Crystal, Case, Theory, Remark, "Work function shift relative to the uncoated surface, from the vacuum potential step in the absence of band bending [eV]"
bare rutile GeO2(110), "ordered monolayer of the carboxylic acid C13H26O2 (R-COOH → RCOO* + H*, R = dodecyl, H* on a surface anion), 2.8 molecules per nm², 1 per cell", rev-vdW-DF2, this kind of calculation missed its lab check; sensitive to the slab's thickness; such changes were mostly too negative, -2.59